According to DFT-r2SCAN, PtY₃Ge₂ (Pnma, No. 62) has an E_form of -1.09 eV atom⁻¹.

At the DFT-r2SCAN level, Nb₂Ta₄Ti₅ (P1̄, No. 2) shows an E_form of 0.05 eV atom⁻¹.

At the DFT-r2SCAN level, ordered NiGe₀.₂₅Si₀.₇₅ (Pm, No. 6) shows an E_form of -0.41 eV atom⁻¹.

At the DFT-r2SCAN level, Ga₂InAgBa (Imm2, No. 44) shows an E_form of -0.42 eV atom⁻¹.